Calculated properties

missing gallium atom with 2 added H near the interface of amorphous Al₂O₃ on amorphous InGa₃Zn₂O₈, 2.2 Å into the amorphous InGa3Zn2O8 from interface 1 | HISS (remark: one site in one model; includes a wider rearrangement of the stack; the same calculation in HSE06 missed its lab check) | (+3/+2) charge transition level above the a-InGa₃Zn₂O₈ VBM 1.16 eV | (+2/+1) charge transition level above the a-InGa₃Zn₂O₈ VBM 1.96 eV | (+1/-1) charge transition level above the a-InGa₃Zn₂O₈ VBM 1.87 eV
amorphous InGaZnO₄ cooled from the melt at 3 K/ps, O atom (bonded to 1 Ga and 2 Zn at 1.82 to 1.96 Å), defect-free, quenched sample 7 | HSE06 on r²SCAN geometries (remark: such values missed their lab check; a learned potential made the glass) | oxygen-17 quadrupolar coupling C_Q 5.42 MHz
Ga–Ba pair (neutral atoms, isolated), lowest electronic state found, positive if the Ba end is positive | scalar-relativistic r²SCAN | net electric dipole at a pair distance of 2.2 Å 7.39 D | net electric dipole at a pair distance of 2.4 Å 3.01 D | net electric dipole at a pair distance of 2.6 Å 4.11 D
α-cristobalite SiO₂(101) with a single-silanol density of 4.9 nm⁻², band of the antisymmetric C-H stretch of CH2 bonded to two C (mixed with the antisymmetric C-H stretch of CH2 bonded to C and Si; one mode per cell) at the reacting site after the step O-H* + Si(nPr)Cl3 → O-Si(nPr)Cl2* + HCl, 1.6 nm² cell | rev-vdW-DF2 (remark: such values missed their lab check in r2SCAN+rVV10; the product may have lower forms) | harm. freq. 2978 cm-1
gas-phase fragmentation reaction [InH₂(NH₂)]⁺ → [NH₂]⁺ + InH₂ | ωB97M-V//ωB97X-D3(BJ) (remark: not checked against measurements) | dissociation energy D_0 5.82 eV
reaction AlH(N(CH3)2)2* → AlH(N(CH3)2)* + N(CH3)2* on Al/Sc-terminated Al3Sc(111) | harmonic transition-state theory on r²SCAN+rVV10//rev-vdW-DF2 (remark: the same calculation in rev-vdW-DF2 missed its lab check on barriers) | log10(kf/s⁻¹) at 200 °C 6.0 | log10(kf/s⁻¹) at 300 °C 7.3 | log10(kf/s⁻¹) at 400 °C 8.2 | log10 of the reverse rate constant in s⁻¹ at 300 °C, per site at unit coverages 8.6 | log10 of the probability of reaction per surface impingement from the gas at 300 °C 0.0
an isolated pair of neutral Al and Bi atoms, lowest electronic state found, spin-unrestricted | scalar-relativistic r²SCAN | number of spin-up minus spin-down electrons with the atoms 0.25 Å apart 2 | number of spin-up minus spin-down electrons with the atoms 0.3 Å apart 2 | number of spin-up minus spin-down electrons with the atoms 0.35 Å apart 2 | number of spin-up minus spin-down electrons with the atoms 0.4 Å apart 2 | number of spin-up minus spin-down electrons with the atoms 0.45 Å apart 2 | number of spin-up minus spin-down electrons with the atoms 0.5 Å apart 2
wurtzite Al₀.₆₇Sc₀.₃₃N containing 8.33 at.% gallium relative to total cations, (0001) film at +1% biaxial strain, one quasi-random Al28Sc16Ga4N48 cell, single domain | r²SCAN+rVV10 (remark: not checked against measurements) | elastic tensor component C11 301 GPa | elastic tensor component C12 145 GPa | elastic tensor component C13 131 GPa | elastic tensor component C33 187 GPa | elastic tensor component C44 107 GPa